First-principles data

PET-OMat-S (machine-learned potential) run on tetragonal Cu2ScAlSe4 (copper scandium aluminum selenide) (I-42m) finished: formation enthalpy = -0.8 eV atom⁻¹
DFT-PBEsol run on orthorhombic ordered Sc0.8Ga0.2N (Immm) finished: formation enthalpy = -1.7 eV atom⁻¹
PET-MAD-S 1.6 (machine-learned potential) run on orthorhombic Nb2TiC3 (niobium titanium carbide) (Immm) finished: formation enthalpy = -0.8 eV atom⁻¹
DFT-PBEsol run on tetragonal FePtNi2 intermetallic (P4/mmm) finished: formation enthalpy = -0.2 eV atom⁻¹